Simulation summary

trigonal CsTiO6Cl (space group No. 149) by PBEsol (remark: without LO-TO splitting) → highest zone-center phonon 741 cm-1
rhombohedral AuAlF6 (space group No. 148), keeping the CuAlF6 lattice by SevenNet-0 (machine-learned potential) (remark: without LO-TO splitting) → highest zone-center phonon 581 cm-1
tetragonal Sc3Pd2Ni (space group No. 123) by MACE-MPA-0 (machine-learned potential) (remark: without LO-TO splitting) → highest zone-center phonon 213 cm-1
orthorhombic KBa2BiO5 (space group No. 71) by r2SCAN (remark: without LO-TO splitting) → highest zone-center phonon 558 cm-1
orthorhombic YSi (space group No. 63), keeping the LuSi lattice by r2SCAN (remark: without LO-TO splitting) → highest zone-center phonon 391 cm-1
FeMn3B2 (space group Fmm2), +2% biaxial strain in the (001) plane, other dimensions held by r2SCAN (remark: without LO-TO splitting) → highest zone-center phonon 594 cm-1
orthorhombic Sc4NS3 (space group No. 65) by PET-MAD-S 1.6 (machine-learned potential) (remark: without LO-TO splitting) → highest zone-center phonon 400 cm-1
MgZrIrCu (space group F-43m) by LDA (remark: without LO-TO splitting) → highest zone-center phonon 305 cm-1
cubic PbSiO3 (space group No. 221) by LDA (remark: without LO-TO splitting) → highest zone-center phonon 575 cm-1
trigonal In2Se (space group No. 164), -0.5% (11-20) biaxial strain by LDA (remark: without LO-TO splitting) → highest zone-center phonon 139 cm-1
trirutile-type MgTa2O6, +3% biaxial (001) strain at constant perpendicular cell length by PBEsol (remark: without LO-TO splitting) → highest zone-center phonon 823 cm-1
Ta2GaC MAX phase (space group No. 194), +2.4% biaxial (0001) strain at constant perpendicular cell length by PBEsol (remark: without LO-TO splitting) → highest zone-center phonon 653 cm-1
monoclinic Ca3Tl3SeS2Cl3 (space group No. 8), [100] axis strained uniaxially by -1% by r²SCAN+rVV10 (remark: without LO-TO splitting) → highest zone-center phonon 258 cm-1
orthorhombic Ti5W3 (space group No. 65) by PET-MAD-S 1.6 (machine-learned potential) (remark: without LO-TO splitting) → highest zone-center phonon 294 cm-1
tetragonal Nb3Au2 (space group No. 139), ε = +3% along [100], all other strain components zero by HSE06 (remark: without LO-TO splitting) → highest zone-center phonon 246 cm-1
trigonal BaCd2O3 (space group No. 164) by optPBE-vdW (remark: without LO-TO splitting) → highest zone-center phonon 422 cm-1
trigonal SbB3P2As2 (space group No. 156), keeping the AlB3P2As2 lattice by r2SCAN (remark: without LO-TO splitting) → highest zone-center phonon 817 cm-1
cubic LiScNiSi (space group No. 216), +2.4% (001) biaxial strain by PET-OMat-S (machine-learned potential) (remark: without LO-TO splitting) → highest zone-center phonon 436 cm-1
tetragonal MgLa2Y (space group No. 99), +1.6% biaxial (001) strain at constant perpendicular cell length by MACE-MPA-0 (machine-learned potential) (remark: without LO-TO splitting) → highest zone-center phonon 192 cm-1
tetragonal TiPdAu (space group No. 107), -0.5% (110) biaxial strain by r2SCAN (remark: without LO-TO splitting) → highest zone-center phonon 218 cm-1
rhombohedral SnGe3Si6 (space group No. 160), -1.2% (0001) biaxial strain by PBEsol (remark: without LO-TO splitting) → highest zone-center phonon 475 cm-1
trigonal CsTlZrF6 (space group No. 149) by PET-MAD-S 1.6 (machine-learned potential) (remark: without LO-TO splitting) → highest zone-center phonon 557 cm-1
chalcopyrite AgAlSe2 (space group No. 122), ε = +2% along [001], all other strain components zero by PBEsol (remark: without LO-TO splitting) → highest zone-center phonon 345 cm-1
orthorhombic Mg2GaSi (space group No. 38), [100] axis strained uniaxially by -0.75% by HSE06 (remark: without LO-TO splitting) → highest zone-center phonon 344 cm-1